Computed values

We ran r²SCAN with HSE06's opening on amorphous SiO2/largely crystalline HfO2 with an oxide layer of 75% Lu and 25% Al (remark: a learned potential made the glass) and found that its computed energy gap of the slab is 4.939 eV.
When crystalline HfAlC2 on amorphous ZrO2 is calculated with DFT-r2SCAN (remark: a learned potential made the glass; this method failed its lab check), the effective work function of the metal on the dielectric is 3.588 eV.
When the a-HfSiO$_4$/Al$_3$Re interface is calculated with DFT-r2SCAN (remark: a learned potential made the glass; this method failed a lab check: effective work function on HfO₂), the effective work function of the metal on the dielectric is 4.041 eV.
We ran r²SCAN+rVV10 on I4/mmm VNi3(101) on R-3m AgScO2(0001) (remark: this method failed a lab check: work of separation) and found that its work of interfacial separation is 3.43 J/m².
When TiRh$_3$ deposited on 4H-SiC(000$\bar{1}$) is calculated with DFT-r2SCAN, the interface energy is 0.67 J/m².
We ran r²SCAN+rVV10 with HSE06 band edges on P-3m1 CaMg2As2(0001) on Pm-3m TlCl(110) and found that its valence band offset ΔE$_v$ (positive if lower in the substrate) is 2.14 eV and its conduction band offset ΔE$_c$ (positive if lower in the substrate) is 1.72 eV.
We ran r²SCAN+rVV10 with dielectric-dependent hybrid r²SCAN band edges on the tetragonal AgGaTe$_2$(103)/tetragonal CuInTe$_2$(103) interface, fit 2 (remark: not checked against measurements) and found that its valence band offset ΔE$_v$ (positive if lower in the substrate) is -0.28 eV and its conduction band offset ΔE$_c$ (positive if lower in the substrate) is 0.09 eV.
When rhombohedral InBO$_3$(10$\bar{1}$1) grown on HfO$_2$(010) (Pbca) is calculated with r²SCAN+rVV10, the work of interfacial separation is 2.04 J/m², the shortest distance across the interface is 2.07 Å and the interfacial dipole energy is -0.63 eV.
When Cmc21 BaMgF4(010) on Fd-3m Ge(110) is calculated with r²SCAN+rVV10, the work of interfacial separation is 0.43 J/m², the shortest distance across the interface is 2.46 Å and the interfacial dipole energy is -0.65 eV.
We ran r²SCAN with HSE06 band edges on largely disordered Pb3Zr on amorphous Al2O3 with 4.5 O/nm² between them (remark: a learned potential made the glass; doubtful) and found that its E$_F$ − E$_v$ at the interface is 3.69 eV.
When hexagonal WC(10$\bar{1}$0) grown on orthorhombic YF$_3$(010) is calculated with r²SCAN+rVV10 (remark: this method failed a lab check: work of separation), the work of interfacial separation is 0.33 J/m².
We ran r²SCAN+rVV10 on cubic NiSi$_2$(110) grown on cubic La$_2$Zr$_2$O$_7$(110) (remark: this method failed a lab check: work of separation) and found that its work of interfacial separation is 0.94 J/m².